AlGa4As4Sb in R3m, neutral vacancy on the As sublattice (site 2 of 4), 30-atom simulation cell; DFT-r2SCAN; calculated ε(lowest unoccupied) − ε(highest occupied) 0.000 eV
NbZrCN in Pmm2, neutral vacancy on the Zr sublattice (next to 4 C and 2 N), 32-site supercell, all Δμ = 0 relative to the elemental phases; optB88-vdW (remark: doubtful: it includes the strain energy of another functional's geometry); formation enthalpy 5.16 eV
Al8CaSr3 in Cm, neutral vacancy on the Al sublattice (site 2 of 4), 36-atom simulation cell; DFT-HSE06; electronic DOS in a window of about ±0.4 eV centered on the Fermi energy 0.425 states/eV per atom
Sn4Cu2Pd in R-3m; MACE-MPA-0 (machine-learned potential); Hill shear modulus 19.75 GPa; Hill-averaged Young's modulus 54.01 GPa; C11 89.09 GPa; C12 60.73 GPa; C13 51.11 GPa; C33 108.3 GPa
Ag2In3Sn2 in C2/m, (110) surface, 8.4 Å film; DFT-HSE06 (remark: doubtful); electronic DOS in a window of about ±0.2 eV centered on the Fermi energy 0.312 states/eV per atom
Mg3HgTe4 in P-43m, In substituting for Hg, 1 in 4; DFT-PBEsol; ΔE_sub 0.37 eV
Ge3Si in R3m, As substituting for Ge (site 4 of 12), 1 of 36 replaced; DFT-r2SCAN; calculated ε(lowest unoccupied) − ε(highest occupied) 0.000 eV
Ru6WTa in P4/mmm, neutral vacancy on the Ta sublattice, 32-site supercell, all Δμ = 0 relative to the elemental phases; r2SCAN+rVV10 (remark: doubtful: it includes the strain energy of another functional's geometry); formation enthalpy 5.00 eV
Cu3Pd3Pt in R-3; EAM (force field) (remark: without LO-TO splitting); maximum zone-center phonon frequency (no LO-TO splitting) 237 cm^-1
SnHfGe2O8 in Cmmm, (100) surface plane, 9.7 Å thin film; DFT (LDA); calculated energy gap 0.93 eV
VW3CN3 in P3m1, neutral C vacancy, 32-atom cell; DFT-r2SCAN; average outward relaxation of the first-neighbor shell around the defect 0.017 Å; largest displacement magnitude among host-lattice atoms 0.103 Å
Sn3Se3S, neutral antisite Sn on the Se sublattice (2-fold site) in a sheet, 28-atom simulation cell; DFT-HSE06 (remark: doubtful); ionization potential 4.73 eV
Ti3Te in Pm-3m, (111) surface plane, 9.4 Å thin film; DFT-HSE06; electronic DOS in a window of about ±0.2 eV centered on the Fermi energy 0.755 states/eV per atom
Mo2Ta3 in R-3m, neutral vacancy on the Ta sublattice (next to 6 Mo and 8 Ta), 35-atom simulation cell; DFT-r2SCAN (remark: doubtful: the result may have an error that comes from the set-up or the analysis); average outward relaxation of the first-neighbor shell around the defect -0.015 Å
CoCaTeO5 in C2/c, (110) surface plane, 10.1 Å thin film; DFT-PBEsol; net magnetization 0.38 μB per atom
ZnAgNiLa2 in P21/m, (001) surface plane, 20.7 Å thin film; r2SCAN+rVV10; work function Φ 3.02 eV
SrTe3 in P-421m, (100) surface plane, 11.6 Å thin film; PBEsol+D3(BJ); calculated direct gap E_g,dir 1.071 eV
Hf2W2C3Si in P63/mmc, Nb substituting for W, 8.33% Nb; vdW-DF-cx; electronic DOS in a window of about ±0.4 eV centered on the Fermi energy 0.352 states/eV per atom
AlAgCo2 in P3m1, (11-20) surface plane, 8.1 Å thin film; DFT-r2SCAN; surface energy 1.33 J m-2
In2YCsCl6 in R3; DFT-PBEsol; length of lattice vector a 7.761 Å; c 19.80 Å
BaSrPd2Ga2 in P-3m1; DFT-HSE06; electronic DOS in a window of about ±0.4 eV centered on the Fermi energy 0.600 states/eV per atom
AlGa3Cu4Sc2 in P-4m2; HISS; electronic DOS in a window of about ±0.4 eV centered on the Fermi energy 0.386 states/eV per atom
SnAs in I4mm, (100) surface plane, 9.9 Å thin film; DFT-HSE06; calculated energy gap 0.00 eV
V8Cr in I4/mmm; DFT (LDA); electronic DOS in a window of about ±0.2 eV centered on the Fermi energy 1.605 states/eV per atom